First-principles data

Crystal; Space group; Case; Functional; Remark; Result
Ga4Rh3IrLa2; C222; -; rMS-RPBEl; -; DOS near EF (about ±0.4 eV) 0.486 states/eV per atom
Sn2In3AgS8; R3m; P_Sn (6-fold site), 1/4 substitution; DFT-r2SCAN; -; DOS near EF (about ±0.4 eV) 0.095 states/eV per atom
La4O; Pm-3m; F_O, with 12.5% fluorine; mBEEF; doubtful; DOS near EF (about ±0.4 eV) 1.052 states/eV per atom
GaPdU; P-62m; Zn_Pd (next to 6 Ga and 3 U), with 16.7% zinc; DFT-PBEsol; -; "DOS near EF (about ±0.4 eV) 1.887 states/eV per atom; spin polarization P close to the Fermi level 69.13 %; M_tot per cell 13.69 Bohr magnetons; largest local magnetic moment (spin contribution) 1.992 Bohr magnetons"
Zn4Au3Ba2Ge; P-4m2; neutral Au_i, 30 atoms per supercell; rev-vdW-DF2; -; DOS near EF (about ±0.4 eV) 0.438 states/eV per atom
BiPt9Hf2; P4/mmm; -; DFT-PBEsol; -; DOS near EF (about ±0.4 eV) 0.439 states/eV per atom
W4ZrTiMo2S16; Amm2; -; r2SCAN+rVV10; -; "DOS near EF (about ±0.4 eV) 0.247 states/eV per atom; E_mix (ref. W2TiMoS8 and W2ZrMoS8, both Pmm2) 0.707 meV/atom"
AlPtHf; P31m; -; SCAN+rVV10; -; DOS near EF (about ±0.4 eV) 0.411 states/eV per atom
Ca2ScPd4Ge3; P-4m2; Sb substituting for Ge (8-fold site), 16.7% Sb; HSEsol; -; DOS near EF (about ±0.4 eV) 0.413 states/eV per atom
BaSrLa2V2O8; Amm2; -; DFT-r2SCAN; -; "DOS near EF (about ±0.4 eV) 0.240 states/eV per atom; spin polarization P close to the Fermi level 98.80 %; largest local magnetic moment (spin contribution) 1.545 Bohr magnetons"
Zn8Ru3Y3; C2/m; Mn_Ru (8-fold site), 1/6 substitution; DFT-r2SCAN; -; "DOS near EF (about ±0.4 eV) 0.574 states/eV per atom; spin polarization P close to the Fermi level 1.25 %; M_tot per cell 1.921 Bohr magnetons; largest local magnetic moment (spin contribution) 3.510 Bohr magnetons"
Ni6Cu7Al; Amm2; Au substituting for Ni (site 6 of 6), 16.7% Au; DFT-PBEsol; -; "DOS near EF (about ±0.4 eV) 0.877 states/eV per atom; spin polarization P close to the Fermi level -8.64 %; largest local magnetic moment (spin contribution) 0.197 Bohr magnetons"
WPt3; P63/mmc; Ta substituting for W, 1 in 6; DFT-PBEsol; -; DOS near EF (about ±0.4 eV) 0.563 states/eV per atom
Mg3Pt4Zn; C2/m; Pb substituting for Mg (next to 8 Pt and 4 Zn), 1 in 12; DFT-PBEsol; doubtful; DOS near EF (about ±0.4 eV) 0.250 states/eV per atom
ZnCuHf4; P4/mcc; -; DFT-r2SCAN; -; DOS near EF (about ±0.4 eV) 1.035 states/eV per atom
Heusler Co2FeGe; -; Mo_Fe, 1/8 substitution; DFT-r2SCAN; -; "DOS near EF (about ±0.4 eV) 0.243 states/eV per atom; spin polarization P close to the Fermi level 23.54 %; M_tot per cell 46 Bohr magnetons; largest local magnetic moment (spin contribution) 3.113 Bohr magnetons"